Simulation summary

1. cubic Ca4Po3Te (Pm-3m, cubic): DFT (PBEsol) longitudinal speed of sound in a polycrystal 3.427 km/s, transverse speed of sound in a polycrystal 1.988 km/s, elastic Debye temperature 204.8 K
2. orthorhombic Ba-Sr-Ca compound BaSr4Ca (Amm2, orthorhombic): r2SCAN meta-GGA longitudinal speed of sound in a polycrystal 2.725 km/s, transverse speed of sound in a polycrystal 1.506 km/s, elastic Debye temperature 130.6 K
3. monoclinic ordered Sc4Pt2CuZn0.5Cd0.5 (P2/m, monoclinic): DFT (PBEsol) longitudinal speed of sound in a polycrystal 4.560 km/s, transverse speed of sound in a polycrystal 2.234 km/s, elastic Debye temperature 287.5 K
4. cubic aluminium nitride (F-43m, cubic): optB86b-vdW longitudinal speed of sound in a polycrystal 10.59 km/s, transverse speed of sound in a polycrystal 6.151 km/s, elastic Debye temperature 925.9 K; vs lab value: AlN (P63mc): longitudinal speed of sound 10.45 km/s (ceramic, sintered, 4-6 um grains, 1-2% voids), transverse speed of sound 6280 m/s (ceramic), Debye temperature 950 K
5. V5W3Pd4 (I4mm): DFT (PBEsol) longitudinal speed of sound in a polycrystal 4.718 km/s, transverse speed of sound in a polycrystal 1.597 km/s, elastic Debye temperature 223.2 K
6. rhombohedral Be3HgTeS3 (R3m, rhombohedral): DFT (PBEsol) longitudinal speed of sound in a polycrystal 4.873 km/s, transverse speed of sound in a polycrystal 2.633 km/s, elastic Debye temperature 330.5 K
7. orthorhombic Nb-Ta-Mo compound NbTaMo7 (Fmm2, orthorhombic): DFT (PBEsol) longitudinal speed of sound in a polycrystal 6.134 km/s, transverse speed of sound in a polycrystal 3.244 km/s, elastic Debye temperature 430.6 K
8. orthorhombic Nb-Zr-V-Cr compound Nb6ZrV2Cr3 (Cmmm, orthorhombic): DFT (PBEsol) longitudinal speed of sound in a polycrystal 5.002 km/s, transverse speed of sound in a polycrystal 1.373 km/s, elastic Debye temperature 187.1 K